Formula & Space group & Case & Method & Remark & Formation energy [eV] \\
\hline
TaWMoN3 & R3 & neutral Mo-on-Ta antisite, 24-atom cell, from the pure elements & MS2 & doubtful: it includes the strain energy of another functional's geometry & 1.77 \\
tetragonal spinel lithium zinc niobate & - & neutral missing Zn atom, 28-atom cell, from the pure elements & DFT (PBE) & doubtful: it includes the strain energy of another functional's geometry & 6.33 \\
2H delafossite silver aluminium oxide & - & neutral antisite Al on the Ag sublattice, 32-atom cell, from the pure elements & DFT (PBEsol) & - & -1.02 \\
GeSi$_2$C$_2$Sn & P3m1, #156 & neutral missing Ge atom, 24-atom cell, from the pure elements & PET-OMAD-S (machine-learned potential) & - & 0.65 \\
perovskite potassium trifluoromagnesate & - & neutral missing K atom, 40-atom cell, from the pure elements & SevenNet-l3i5 (machine-learned potential) & - & 5.28 \\
La2YLuO6 & P3m1 & neutral O vacancy (next to 3 La and 1 Y), 30-atom cell, from the pure elements & DFT (PBEsol) & - & 6.72 \\
caesium iodate (CsIO$_3$) & R3m, #160 & neutral I interstitial, 35-atom cell, from the pure elements & r²SCAN+D3(BJ)-ATM & doubtful: it includes the strain energy of another functional's geometry & 2.93 \\
delafossite copper(I) gallium oxide & - & neutral missing Ga atom, 28-atom cell, from the pure elements & PET-OMat-S (machine-learned potential) & - & 5.78 \\
Hf$_3$Si$_3$N$_8$ & R3, #146 & neutral missing Si atom, 28-atom cell, from the pure elements & SevenNet-l3i5+D3(BJ) (machine-learned potential) & - & 6.97 \\
Si2CGe & Cm & neutral Ge vacancy (site 2 of 3), 24-atom cell, from the pure elements & optB88-vdW & doubtful: it includes the strain energy of another functional's geometry & -0.12 \\
In6PAs5 & P1 & neutral As vacancy (site 2 of 5), 24-atom cell, from the pure elements & r2SCAN meta-GGA & - & 2.78 \\
Sc$_2$Ge$_2$Te$_5$ & P-3m1, #164 & neutral missing Ge atom, 36-atom cell, from the pure elements & DFT-LDA & doubtful: it includes the strain energy of another functional's geometry & 0.48 \\